compound & symmetry & system & method & remark & result \\
\hline
LaCrH6 & R-3m & - & r2SCAN+SOC & not the ground state & net moment 0.37 μB/atom \\
AgSc4AlSe8 & P-42m & +2.4% uniaxial strain along [100], other dimensions held & OFR2 & - & calculated band gap 1.81 eV \\
Mg$_3$ZnV$_2$O$_8$ & R-3m & +1.2% uniaxial strain parallel to [0001] & DFT-r2SCAN & - & mean transverse strain -0.320 % \\
Nb$_2$WAl & P4/mmm & - & DFT-PBEsol & - & elastic constant C13 150.9 GPa; elastic constant C33 255.5 GPa; elastic constant C44 94.36 GPa; Poisson's ratio (Hill average) 0.323; longitudinal speed of sound in a polycrystal 5.450 km/s; transverse speed of sound in a polycrystal 2.788 km/s \\
Ta$_8$Si & I4/mmm & - & MACE-MPA-0 (machine-learned potential) & without LO-TO splitting & top optical phonon 313 cm-1 \\
Mg2Cd2S3Se & R-3m & - & DFT-HSE06 & - & calculated band gap 1.29 eV \\
CdScRhPt & F-43m & - & DFT-HSE06 & - & energy of formation -0.93 eV/atom \\
La$_2$FeAlO$_6$ & C2/m & - & DFT-r2SCAN & doubtful & mean electron mass 2.37 m_e \\